Crystal & Symmetry & System & Functional & Remark & Result \\
\hline
calcium iodide & - & two-dimensional crystal & rSCAN & doubtful: it includes the strain energy of another functional's geometry & formation enthalpy -2.0 eV/atom \\
orthorhombic LaScO3 & Pnma & +2% biaxial strain in the (001) plane, other dimensions held & DFT (PBEsol) & - & effective mass of electrons 1.32 m_0 \\
NbO$_{6}$SnSr$_{2}$ & #83 & - & MACE-MPA-0 (machine-learned potential) & - & bulk modulus B 125 GPa \\
L10 iron palladium & - & 10 GPa & DFT (r2SCAN) & without LO-TO splitting & maximum zone-center phonon frequency (no LO-TO splitting) 276 cm⁻¹ \\
ordered In$_{1.5}$Ga$_{0.5}$O$_{3}$ & #146 & -1% biaxial strain parallel to (0001) & HSE06@PBE & - & calculated lowest direct bandgap 2.752 eV \\
ordered Hf$_{0.125}$Ti$_{0.875}$Si & #6 & -1.5% biaxial strain parallel to (001) & DFT (PBE) & - & near-Fermi-level density of states (DOS, window half-width ≈ 0.4 eV) 0.393 states/eV per atom \\
C$_{4}$Ta$_{3}$W & #166 & 10 GPa & DFT (PBEsol) & - & ΔV/V -2.619 % \\
Ga$_{3}$O$_{6}$Sc & #8 & - & TPSS & - & formation enthalpy -2.3 eV/atom \\